| Formula | Space group | Functional | Remark | Energy of mixing from Na2BeGeSe4 and Li2BeGeSe4 in the I-4 structure [meV/atom] |
|---|---|---|---|---|
| NaLiBeGeSe4 | I-4 | WC | doubtful: it includes the strain energy of another functional's geometry | 4.128 |